DFT results

1. tetragonal ordered Mg₀.₂Zn₀.₈Se (I-4), neutral missing Se atom (v_Se) (next to 4 Zn), pure-element reservoirs, 30-atom supercell: MACE-MPA-0+D3(BJ) (machine-learned potential) E_f 3.80 eV
2. Sn3PtS4Se4 (Pm), neutral O interstitial, 24-atom cell, from the pure elements: r2SCAN+D3(BJ) E_f -1.05 eV
3. orthorhombic ordered Cd₀.₅Hg₀.₅S₀.₂₅Te₀.₇₅ (Pmm2), neutral missing Te atom (v_Te) (site 2 of 3), pure-element reservoirs, 32-atom supercell: MACE-MPA-0 (machine-learned potential) E_f 1.74 eV
4. In2Ga2PAs3 (C2), neutral Ga vacancy, 32-atom cell, from the pure elements: MACE-MPA-0+D3(BJ) (machine-learned potential) E_f 2.50 eV
5. rhombohedral Ca₂BiTaO₆ (R-3), neutral missing O atom (v_O), pure-element reservoirs, 30-atom supercell: r²SCAN (remark: doubtful: the cells may differ in a second way, such as a distortion that only some of them made, so their differences needn't come from the stated change) E_f 4.47 eV
6. orthorhombic Ba₂AuZn₃ (Fmmm), neutral missing Ba atom (v_Ba) (next to 2 Au and 10 Zn), pure-element reservoirs, 36-atom supercell: GGA-PBEsol E_f 2.66 eV
7. cubic ordered RbMg₀.₅Cd₀.₅F₃ (Fm-3m), neutral missing Rb atom (v_Rb), pure-element reservoirs, 30-atom supercell: GGA-PBEsol E_f 6.47 eV
8. tetragonal La₅As₄Bi (I4/mmm), neutral interstitial Bi (Biᵢ), pure-element reservoirs, 30-atom supercell: r²SCAN E_f 3.05 eV
9. cubic PtAg₇ (Fm-3m), neutral missing Pt atom (v_Pt), supercell of 32 atoms, under platinum-rich conditions: MACE-MPA-0 (machine-learned potential) E_f 1.06 eV
10. Rb2CdCl2Br2 (I4/mmm), neutral Cu interstitial, 35-atom cell, from the pure elements: N12 (remark: doubtful: it includes the strain energy of another functional's geometry) E_f 1.98 eV
11. monoclinic ordered Sn₀.₅Ge₀.₅ (Cm), neutral missing Ge atom (v_Ge) (next to 1 Ge and 3 Sn), supercell of 36 atoms, under tin-rich conditions: r2SCAN+SOC (remark: doubtful: it includes the strain energy of another functional's geometry) E_f 2.00 eV
12. monoclinic In₂Ga₃Al₂N₇ (Cm), neutral missing N atom (v_N) (next to 2 Al, 1 Ga and 1 In), pure-element reservoirs, 42-atom supercell: GGA-PBEsol E_f 3.81 eV